Ba3CaFe2O9 (P-3m1), Ga substituting for Fe, 1 in 6; r2SCAN; lattice constant a 5.743 Å; cell parameter along the c axis 7.096 Å; avg. dopant–NN distance (6 neighbors) 2.083 Å; relative variation of the volume per atom 3.005 %
LiDySe2 (R-3m); HSE06; net magnetic moment μ 1.25 μ_B/atom
InGaNSb (Pmn2_1), (100) face, d_slab = 5.7 Å; GAM; conduction band minimum below the vacuum level 4.29 eV
Zr3Sc3Sn2 (Fmmm); r2SCAN; polycrystalline shear wave velocity 2.602 km s⁻¹; elastic-constant Debye temperature T_D 306.8 K
WNi7 (P-6m2); PBEsol (remark: doubtful: the average over energy may be far from the value at the Fermi level itself, and can even change the other way); density of electronic states g(E) within roughly 0.4 eV on either side of the Fermi level 1.281 states/eV per atom
Ti3Ga (Pm-3m), (111) face, d_slab = 6.9 Å; r2SCAN+SOC; work function φ 4.19 eV
Co2Cu2Al (I4/mmm), (001) face, d_slab = 7.1 Å; r2SCAN; net magnetic moment μ 0.57 μ_B/atom
Pd2AgSn (P4/mmm); PBEsol; density of electronic states g(E) within roughly 0.4 eV on either side of the Fermi level 0.481 states/eV per atom